ordered Sn$_{0.5}$Ge$_{0.5}$O$_2$ [#65], +3% biaxial strain in the (001) plane, other dimensions held
functional: SevenNet-l3i5 (machine-learned potential)
remark: without LO-TO splitting
highest zone-center phonon: 688 cm⁻¹

HfZr$_2$Se$_5$Te, 2D sheet
functional: PBE
ionization energy: 5.13 eV

ordered Hf$_{0.25}$Ti$_{0.75}$Si [#31], Pmn21 order with 40% unlike pairs
functional: PBEsol
remark: doubtful: it includes the strain energy of another functional's geometry
energy relative to the P21/m order with 30% unlike pairs: -0.526 meV/atom

Hg$_7$ZnSe$_3$Te$_5$ [#160], +0.75% biaxial strain in the (0001) plane
functional: Stillinger-Weber (force field)
energy relative to the unstrained cell: 0.839 meV/atom
mean in-plane stress, positive in tension: 0.579 GPa

BeZnSTe [#8], -1.6% biaxial strain in the (001) plane
functional: PBEsol
energy relative to the unstrained cell: 4.211 meV/atom
mean in-plane stress, positive in tension: -1.942 GPa

K$_2$ZrWO$_6$ [#123]
functional: PBEsol
formation energy: -2.51 eV per atom

ordered Si$_{0.5}$Sn$_{0.5}$ [#160], -2.25% uniaxial strain along [11-20]
functional: MACE-MPA-0 (machine-learned potential)
volume: 27.2 Å³ per atom

Ga$_4$Al$_2$SbAs$_5$ [#156]
functional: MACE-MPA-0 (machine-learned potential)
elastic constant C44: 25.23 GPa
Poisson's ratio (Hill average): 0.298
Vickers hardness (empirical estimate): 4.589 GPa
longitudinal speed of sound in a polycrystal: 4.753 km/s
transverse speed of sound in a polycrystal: 2.549 km/s
elastic Debye temperature: 291.6 K

sodium bismuth disulfide [#166]
functional: PBEsol
lowest optical phonon at the zone centre (negative if imaginary): 92.35 cm⁻¹
mean electronic relative permittivity: 8.644
long-wavelength refractive index (mean over directions): 2.940

carborundum [#194]
functional: PBEsol
shear modulus (Hill average): 154.3 GPa
Young's modulus (Hill average): 368.4 GPa
elastic constant C11: 471.7 GPa
elastic constant C12: 92.06 GPa
elastic constant C13: 38.15 GPa
experimental value: SiC (mixed 4H and 6H, P63mc): Young's modulus = 440 GPa (ceramic, 1 wt% C added, 0.22 wt% O in powder, mainly 6H); SiC (phase not stated): shear modulus = 169 GPa (296 K, listed among synthetic fibers)

AgCdVO$_4$ [#62], -1.2% uniaxial strain along [001]
functional: PBE
longest distance from O to its first shell of neighbours: 1.790 Å
mean transverse strain: 0.432 %

In3GaTe2Se2 [Cm], -1.5% uniaxial strain along [100]
functional: LDA
energy relative to the unstrained cell: 0.481 meV/atom
uniaxial stress, positive in tension: -0.343 GPa